Calculated properties

Crystal	Case	Theory	Remark	Initial-state Ga 1s core-level binding energy shift relative to the Ga average in the defect-free film [eV]	Ga 1s BE shift (initial state only, same atom, defective minus pristine) [eV]
amorphous InGaZnO4	Ga atom (bonded to 4 O; 3.55 Å from the defect) at an O vacancy holding two H (charge +2; as one H on metal and a hydroxyl; the missing O was bonded to 2 Ga and 1 Zn; nearest metals Ga at 2.0 Å, Zn at 2.1 Å, Ga at 2.5 Å, Ga at 3.1 Å and In at 3.4 Å)	DFT-r2SCAN	not checked against measurements; a learned potential made the glass; without the cell's charged background, about 0.2 eV higher per unit of positive charge; with the core hole its sign may differ	-0.06	0.11